Calculated properties

(2×1)-reconstructed Si(100) surface with one Si–OH and one Si–H per dimer, all Si–OH on the same side of the row, C atom (in C5H8O2; bonded to 3 H and C; one of 2 alike) of reacted acetylacetone (enol) (inserted into a surface Si-Si bond), coverage 0.85 per nm²; r²SCAN on r²SCAN+rVV10 geometries (remark: other products may be lower); Bader charge of C (ground state) 0.02 e; Bader charge of C (with the core hole, counting its charge) -1.09 e; adsorbate's gain of Bader electrons with the core hole (which overstates the charge transfer) 0.21; range of the initial-state C 1s shifts over the like atoms (highest less lowest) 0.16 eV
pristine Cu(111), C atom (in C2H6N; bonded to 3 H and N; one of 2 alike) of the adsorbed product of the step SiMe3* → SiMe2* + Me* (earlier: SiMe3(NMe2) dissociates at its bond to NMe2), coverage 1.14 per nm²; r²SCAN on r²SCAN+rVV10 geometries (remark: the product may have lower forms); Bader charge of C (ground state) 0.37 e; Bader charge of C (with the core hole, counting its charge) -0.75 e; adsorbate's gain of Bader electrons with the core hole (which overstates the charge transfer) 0.60
bare TiN(100), C atom (bonded to 3 H and C) of intact adsorbed EtOH, coverage 0.86 per nm²; r²SCAN on r²SCAN+rVV10 geometries; Bader charge of C (ground state) 0.00 e
pristine Mo(110), C atom (bonded to O and 2 C, and to 2 Mo of the surface) of intact adsorbed acetylacetone (enol), coverage 0.89 per nm²; r²SCAN on r²SCAN+rVV10 geometries; Bader charge of C (ground state) 0.16 e; Bader charge of C (with the core hole, counting its charge) -0.69 e; adsorbate's gain of Bader electrons with the core hole (which overstates the charge transfer) 0.78